Computed values

DFT-r2SCAN run on La5IrGe2N (Cmc21) finished: log moment slope with log volume = 8.37, hydrostatic bulk modulus = 57.0 GPa